Simulation summary

Bis(cyclopentadienyl)dimethylhafnium adsorbed on a full inhibitor layer of acetylacetone (enol) (bound by Hacac + NH2* → C5H7O2* + NH3; 3.4 per nm²) on amorphous Si3N4 with 4.3 NH2 and 4.3 NH per nm² (1.16 nm² cell) was studied in r2SCAN+rVV10 (remark: not checked against measurements; one patch of a glass that a learned potential made; the slab has a lower form), where its molecular adsorption energy (negative if bound) equals -0.75 eV.
The reaction SnH4(g) + H* → SnH3* + H2(g) (exchange with a surface group; the two bonds swap partners) at a surface Si atom that is rebonded to a step on H-covered Si(001)-2×1 with rebonded SB steps (4.73 nm² cell) was studied in r2SCAN+rVV10, where its length of the newly formed Sn-Si bond in the product equals 2.57 Å.